Computed values

compound & system & theory & remark & result \\
\hline
As at the Σ5 (310)[001] symmetric tilt grain boundary in fcc Cu & one solute atom per 0.81 nm² & PBEsol & the same calculation in r2SCAN missed its lab check & lowest segregation energy, referenced to a substitutional site in bulk Cu (negative values favour segregation) -0.60 eV \\
platinum at the coincidence-lattice interface of copper (111) with the nitrogen-terminated (0001) face of WC-type TaN & solute on the most open Cu site, one per 0.66 nm², 4:3 cell match, 30° rotation, TaN strain -0.6% and -0.6% & r²SCAN & not checked against measurements; an idealized interface, with no sites tried inside the TaN & ΔE_seg (bulk Cu substitutional reference, negative = exothermic segregation) -0.01 eV \\